Simulation summary

Formula; Space group; Method; Cell volume per atom [Å3/atom]
Al₃V₁₂Zn; Pmmm; r²SCAN; 13.6